| crystal | space group | case | functional | calculated electronic band gap [eV] |
|---|---|---|---|---|
| NbPt2Se5Te | P3m1 | - | r2SCAN+SOC | 0.0 |
| CaRh5 | P6/mmm | - | DFT (PBEsol) | 0.0 |
| C6H16ClIN2Zn | C2/c | - | HSE06+D3(BJ) | 5.9 |
| V5Ir | Cmmm | at a pressure of 8 GPa | DFT (PBEsol) | 0.0 |
| Ni2CuSe6 | C2/m | +2% strain applied along the [010] axis | vdW-DF3-opt2 | 0.0 |
| CoCu | Pmma | at a pressure of 20 GPa | PBEsol+DMFT | 0.0 |
| Mg2Pb3Se3S2 | Imm2 | +1.5% uniaxial strain along [100], other dimensions held | HSE06 hybrid DFT | 1.3 |
| Cd5Hg2STe6 | Cm | - | evGW@r2SCAN | 1.0 |
| Pd2AgCu3 | P4/mmm | - | vdW-DF | 0.0 |
| ordered Mo0.75W0.25O3 | Cm | biaxially strained by +3% in the (001) plane | HSE06 hybrid DFT | 3.4 |
| HfTiMoPd | P4mm | biaxially strained by +2.4% in the (001) plane | r2SCAN meta-GGA | 0.0 |
| Ca2Mo2NO5 | P4/mmm | with the lattice vectors of Sr2Mo2NO5 | r2SCAN meta-GGA | 0.0 |
| C26H8F4N4S2 | P21/c | at 1.5 GPa | HSE06+D3 | 0.8 |
| C6H17SbN2O5 | P-1 | - | HSE06+D3 | 4.2 |
| BaAu2 | P6/mmm | - | PBEsol+SOC | 0.0 |
| GaAlNBi | P3m1 | on the lattice of GaAlNSb | DFT (PBEsol) | 0.0 |